Simulation summary

(CH4)(S8) (space group P2) by r2SCAN+rVV10 → magnetization M 0.0 μB/atom
MgPt3Sn5 (space group Imm2) by r2SCAN → crystal density 10.14 g/cm³, energy relative to the most stable decomposition products 6 meV/atom, cohesion energy 4.47 eV per atom, DOS at E_F 0.30 per eV per atom
Sr4PtBO3N (space group P4/nmm) by LDA → cell volume per atom 16 Å^3/atom
LaTmO2Te (110) surface (space group I4mm) by r2SCAN → specific surface energy 1.1 J m-2